Simulation summary

formula & theory & remark & reaction enthalpy ΔHr (298 K) [kJ mol⁻¹] \\
\hline
protolytic elimination of HBr from BH2Br + H2 to form BH3 in the gas phase & PW6B95-D3(BJ)//ωB97X-D3(BJ) & - & 81.2 \\
the gas-phase ligand exchange SiH2(CH3)(N(CH3)2) + BH3 → SiH3N(CH3)2 + BH2CH3 & PW6B95-D3(BJ)//ωB97X-D3(BJ) & not checked against measurements & -11.6 \\
gas-phase protolysis SiH(N(CH3)2)3 + N2H4 → Si(N(CH3)2)3(NHNH2) + H2 & r²SCAN-D4//ωB97X-D3(BJ) & - & -64.2 \\
the gas-phase ligand exchange GeH2Cl2 + BH3 → GeH3Cl + BH2Cl & PBE0-D3(BJ)//ωB97X-D3(BJ) & not checked against measurements & -32.4 \\